compound & space group & case & functional & calculated smallest direct gap [eV] \\
\hline
C2N2 & Pbca & +1% biaxial strain in the (001) plane & HSE06+D3 & 6.264 \\
Al1 Ga1 N3 Sc1 & P3m1, no. 156 & - & r²SCAN+rVV10 & 2.430 \\
Al1 Au3 O6 & C2/m, no. 12 & +0.5% [010] uniaxial strain & HLE17 & 1.131 \\
Bi2 O2 Se1 & I4/mmm, no. 139 & +1.5% strain along the [100] axis, no transverse cell relaxation & PBEsol+D3(BJ) & 1.188 \\
O6 S2 Zr1 & P$\bar{3}$m1, no. 164 & lattice fixed to that of ZrSe$_{2}$O$_{6}$ & GW (G₀W₀@r²SCAN) & 5.492 \\
Cl6 I1 P1 & P$\bar{4}$2$_{1}$m, no. 113 & at p = 8 GPa & r²SCAN+D4 & 3.083 \\
O1 Se3 Sr4 & P4/mmm, no. 123 & - & r²SCAN & 2.143 \\
In2PAs & P3m1 & - & HSE06 & 0.611 \\